Calculated properties

Task: estimate the PET-OMAD-S (machine-learned potential) result for CsRbS (space group P4_2/mmc) (remark: without LO-TO splitting).
Answer: highest Γ-point phonon frequency 166 cm^-1

Q: What does hybrid DFT (HSE06) give for Ag3Zn (space group I4/mmm) (remark: without LO-TO splitting)?
A: The highest Γ-point phonon frequency is 161 cm^-1.

Q: What does DFT-PBEsol give for HfSb2 (space group P4/nmm) ([110]–[001] shear strain: +4.5%) (remark: without LO-TO splitting)?
A: The highest Γ-point phonon frequency is 207 cm^-1.

Task: estimate the PET-OMAD-S (machine-learned potential) result for ordered GaAs0.5Sb0.5 (space group P3m1) (external pressure of 4 GPa) (remark: without LO-TO splitting).
Answer: highest Γ-point phonon frequency 266 cm^-1